HSE06 run on Ti₄CO₅ [C2/m], (100) face, 18.3 Å film finished: electronic density of states near the Fermi level (within about 0.2 eV) = 0.185 states/eV per atom
HSE06 run on Zn₂In₃, (100)-oriented slab, about 11 Å thick, with Mg for the outermost In finished: electronic density of states near the Fermi level (within about 0.2 eV) = 0.388 states/eV per atom
HISS run on FeCo₂ [C2/m], (001) face, 7.9 Å film finished: electronic density of states near the Fermi level (within about 0.2 eV) = 0.164 states/eV per atom, spin polarization near E_F = 21.70 %, max. atomic spin moment m_s = 3.275 μB
HSE06 run on Zr2CoSi2 [C2/m] finished: electronic density of states near the Fermi level (within about 0.2 eV) = 0.480 states/eV per atom